Calculated properties

CaZn2(PO4)2 [P-1]; r2SCAN+U, at the ground state's structure; estimated energy separation from the Ce³⁺ 5d state to the conduction band minimum: 0.15 eV
Ca5Si2O8(SO4) [Pnma]; r2SCAN+U, at the ground state's structure; estimated energy separation from the Ce³⁺ 5d state to the conduction band minimum: 0.80 eV
CaY2BeO5 [P21/c]; r2SCAN+U, at the ground state's structure; estimated energy separation from the Ce³⁺ 5d state to the conduction band minimum: 0.25 eV
YSeBr [Pmmn]; PBEsol, at the ground state's structure; estimated energy separation from the Ce³⁺ 5d state to the conduction band minimum: 0.40 eV
GdClF$_2$ [Cmcm]; r2SCAN+U, at the ground state's structure; estimated energy separation from the Ce³⁺ 5d state to the conduction band minimum: 0.48 eV
CaY$_2$O$_4$ [Fd-3m]; r2SCAN+U, at the ground state's structure; estimated energy separation from the Ce³⁺ 5d state to the conduction band minimum: 0.39 eV
Rb2LiYI6 [Fm-3m]; r2SCAN+U, at the ground state's structure; estimated energy separation from the Ce³⁺ 5d state to the conduction band minimum: 0.83 eV
Gd(OH)S [Pnma]; r2SCAN+U, at the ground state's structure; estimated energy separation from the Ce³⁺ 5d state to the conduction band minimum: -0.29 eV
LiSr4B3N6 [Im-3m]; r2SCAN+U, at the ground state's structure; estimated energy separation from the Ce³⁺ 5d state to the conduction band minimum: 0.05 eV
strontium thiogallate (SrGa$_2$S$_4$) [Fddd]; r2SCAN+U, at the ground state's structure; estimated energy separation from the Ce³⁺ 5d state to the conduction band minimum: 1.03 eV
Gd2ZrO5 [Cmcm]; PBEsol, at the ground state's structure; estimated energy separation from the Ce³⁺ 5d state to the conduction band minimum: -0.08 eV
Cs$_2$CaH$_4$ [I4/mmm]; r2SCAN+U, at the ground state's structure; estimated energy separation from the Ce³⁺ 5d state to the conduction band minimum: 1.78 eV
LaCuOSe [P4/nmm]; r2SCAN+U, at the ground state's structure; estimated energy separation from the Ce³⁺ 5d state to the conduction band minimum: -0.05 eV